HSE06 run on orthorhombic Sr₃Sn₂O₇ [Cmcm], (111) surface plane, a half-occupied layer of Sr termination above O, from the bulk band edges finished: VBM depth below vacuum = 5.4 eV